According to r2SCAN, Cl at the (10-12)[1-210] symmetric tilt grain boundary in hcp Ru (substituting for Ru 1.2 Å from the boundary plane, one solute atom per 0.69 nm²) (remark: this method missed its lab check) has an impurity segregation energy with respect to the substitutional position in bulk Ru (negative = attractive) of -0.54 eV.